{"formula": "CoTa4Si", "sg": "I422", "case": "(100) facet, 6.1 Å film", "xc": "r²SCAN", "surface formation energy [J/m^2]": 3.3}
{"formula": "Fe3MnHf4", "sg": "P4/mmm", "case": "(110) facet, 11.0 Å film", "xc": "GGA-PBEsol", "surface formation energy [J/m^2]": 2.5}
{"formula": "AlZn2Ba2", "sg": "C2/m", "case": "(010) facet, 7.4 Å film", "xc": "HSE", "remark": "doubtful: it includes the strain energy of another functional's geometry", "surface formation energy [J/m^2]": 0.5}
{"formula": "RbO2F2", "sg": "C2/m", "case": "(010) facet, 8.8 Å film", "xc": "GGA-PBEsol", "remark": "doubtful: the cells may be in different spin or electronic states, so their differences needn't come from the stated change", "surface formation energy [J/m^2]": 0.0}
{"formula": "MgSc2MnO6", "sg": "R-3", "case": "(11-20) surface, 5.3 Å film", "xc": "HSE", "surface formation energy [J/m^2]": 1.3}
{"formula": "Ag3LiCl4", "sg": "I-42m", "case": "(100) facet, 5.8 Å film", "xc": "r²SCAN+D4+SOC", "remark": "doubtful: it includes the strain energy of another functional's geometry", "surface formation energy [J/m^2]": 0.4}
{"formula": "anticotunnite lithium oxide", "case": "(001) facet, 14.6 Å film", "xc": "rigid-ion Morse (force field)", "surface formation energy [J/m^2]": 0.8}
{"formula": "RhFe2Zr3", "sg": "P4/mmm", "case": "(101) facet, 12.0 Å film", "xc": "r²SCAN+rVV10", "remark": "doubtful: it includes the strain energy of another functional's geometry", "surface formation energy [J/m^2]": 2.4}
{"formula": "In5Ag4", "sg": "C2/m", "case": "(100) facet, 10.0 Å film", "xc": "PET-OMat-S (machine-learned potential)", "surface formation energy [J/m^2]": 0.5}
{"formula": "SnHgTl2Te4", "sg": "I-42m", "case": "(100) facet, 16.8 Å film", "xc": "optB88-vdW", "remark": "doubtful: it includes the strain energy of another functional's geometry", "surface formation energy [J/m^2]": 0.3}
{"formula": "InPdPtY", "sg": "F-43m", "case": "(110) facet, 11.8 Å film", "xc": "PET-MAD-S 1.6 (machine-learned potential)", "surface formation energy [J/m^2]": 1.0}
{"formula": "AuNiSr3", "sg": "C2/m", "case": "(110) facet, 12.0 Å film", "xc": "GGA-PBEsol", "surface formation energy [J/m^2]": 0.7}